Calculated properties

r²SCAN run on NiRh6Ga in C2/m, No. 12 finished: elastic constant (C46) = 2.6 GPa
r2SCAN shifted to the HSE06 gap run on Ba2Y(CO3)2F3 in Pbcn, No. 60 finished: refractive index at long wavelengths = 1.65, electronic permittivity = 2.71, refractive index at 589 nm = 1.66, birefringence at long wavelengths = 0.054, birefringence at 589 nm = 0.056, Abbe number = 70